{"formula": "Ru2ErGe2", "sg": "I4/mmm", "xc": "r²SCAN", "mean force-constant self-term for Er [N/m]": 57, "mean force-constant self-term for Ru [N/m]": 241, "mean force-constant self-term for Ge [N/m]": 215}
{"formula": "chalcopyrite AgGaSe2", "sg": "I-42d", "case": "holes", "xc": "r²SCAN with spin–orbit coupling", "remark": "The undoped crystal's own electrons and holes change the coefficient by 10 μV/K or more up to 10¹⁸ per cm³ at 900 K, and the second set's often at heavier doping and lower temperature too. Those values hang on the gap, and on giving electrons and holes the same relaxation time. r2SCAN usually makes a gap too narrow. HSE06 gives these bands a gap of 1.37 eV", "600 K Seebeck coefficient when doped to 1e+18 carriers per cubic centimeter [μV/K]": 609, "600 K Seebeck coefficient when doped to 1e+19 carriers per cubic centimeter [μV/K]": 415, "600 K Seebeck coefficient when doped to 1e+20 carriers per cubic centimeter [μV/K]": 240, "600 K Seebeck coefficient when doped to 1e+21 carriers per cubic centimeter [μV/K]": 115}
{"formula": "CuBS2", "sg": "P21", "xc": "r²SCAN", "remark": "signs depend on the cell's orientation", "d34 [pC/N]": -17.5, "d36 [pC/N]": -0.4}
{"formula": "MgAs4", "sg": "P41212", "xc": "r²SCAN", "average LO phonon energy [meV]": 23}